First-principles data

intermediate in the aqueous oxidation of the Si-P bond of SiH2(OH)-PH2 (a cluster model of phosphorus-doped silicon) by peracetic acid with HF, 3 further explicit waters, etchant at 1 mol/L, its parts already together, multistep oxidation; at this point: adduct
functional: B3LYP-D4/C-PCM
Si–P_LG distance (LG: leaving group): 2.274 Å